DFT results

compound & space group & functional & largest g_33 over all crystal orientations [mV m/N] & maximum electromechanical coupling coefficient k_t² [%] & maximum thickness-shear electromechanical coupling coefficient k² [%] & maximum energy harvesting figure of merit e31,f²/ε [GPa] \\
\hline
LiMg2FeO4 & Pmn21, no. 31 & r2SCAN+U+rVV10, with HSE06's ε∞ & 243.4 & 25.1 & 32.4 & 32.9 \\